{"compound": "AgC2N3", "space_group": "Pnma", "system": "-2.4% biaxial strain in the (100) plane", "method": "HSE", "calculated smallest direct gap [eV]": 5.000}
{"compound": "AlWMo2Co12", "space_group": "No. 187", "method": "SCAN+rVV10", "calculated band gap [eV]": 0.00}
{"compound": "C6ClI2N3O6", "space_group": "No. 5", "method": "rVV10", "formation energy [eV/atom]": -0.05}
{"compound": "Mg3TeSe2", "space_group": "Immm", "method": "MS0", "formation energy [eV/atom]": -1.15}
{"compound": "Ru3OsTe4Se4", "space_group": "No. 12", "system": "+0.75% uniaxial strain parallel to [100]", "method": "MACE-MPA-0 (machine-learned potential)", "volume [Å³/atom]": 21.5}
{"compound": "Y4BiS3", "space_group": "No. 139", "method": "GGA-PBEsol", "remark": "without LO-TO splitting", "highest zone-center phonon [cm-1]": 339}
{"compound": "TaPt2S2Se4", "space_group": "No. 156", "system": "+2% uniaxial strain parallel to [11-20]", "method": "GGA-PBEsol", "density of states within about 0.2 eV of the Fermi level [states/eV per atom]": 0.279}
{"compound": "Rb2MnFeC6N6", "space_group": "No. 225", "method": "r²SCAN", "density of states within about 0.4 eV of the Fermi level [states/eV per atom]": 0.258, "spin polarisation near the Fermi level [%]": -99.98, "largest spin moment on one atom [μB]": 1.006}
{"compound": "CuMoFe2Pt4", "space_group": "No. 123", "system": "biaxially strained by +0.75% in the (001) plane", "method": "HSE", "volume [Å³/atom]": 14.4}
{"compound": "Ge3S2Te4", "space_group": "No. 156", "system": "1 GPa", "method": "GGA-PBEsol", "density of states within about 0.2 eV of the Fermi level [states/eV per atom]": 0.661}
{"compound": "Zr6CN5", "space_group": "C2/m", "system": "-1% uniaxial strain along [010]", "method": "SevenNet-0 (machine-learned potential)", "energy relative to the unstrained cell [meV/atom]": 1.001, "uniaxial stress, positive in tension [GPa]": -2.591}
{"compound": "Sc3Hf2ZrIr6", "space_group": "Cmmm", "method": "LDA+SOC", "density of states within about 0.4 eV of the Fermi level [states/eV per atom]": 0.550}
{"compound": "rhombohedral P", "system": "-0.5% uniaxial strain parallel to [1-100]", "method": "rev-vdW-DF2", "density of states within about 0.2 eV of the Fermi level [states/eV per atom]": 0.148, "energy relative to the unstrained cell [meV/atom]": 0.153, "uniaxial stress, positive in tension [GPa]": -0.529}
{"compound": "CaIn2Sb", "space_group": "P4/mmm", "system": "at 3 GPa", "method": "HSE", "remark": "doubtful", "mean Fermi velocity [10⁵ m/s]": 7.233}
{"compound": "SrPtPb", "space_group": "No. 187", "method": "WC", "remark": "doubtful: it includes the strain energy of another functional's geometry", "formation energy [eV/atom]": -0.58}
{"compound": "PdTe", "space_group": "F-43m", "method": "GGA-PBEsol", "formation energy [eV/atom]": -0.11, "experiment": "PdTe (P63/mmc): formation enthalpy -39 kJ/mol (298 K)"}